First-principles data

crystal & case & method & remark & adsorption energy before reaction (negative if bound) [eV] & reaction energy (from the separated reactants to the separated products) [eV] & reaction energy (from the separated reactants to the separated products, at the best site found) [eV] \\
\hline
hydroxylated monoclinic HfO$_2$($\bar{1}$11) with 2.3 terminal and 2.3 bridging OH/nm² & reaction O-H* + SiH3(NiPr2) → O-SiH3* + HNiPr2 (first ligand exchange), 1.31 nm² cell & RPBE//r2SCAN+rVV10 & not checked against measurements & 0.42 & -0.69 & -0.34 \\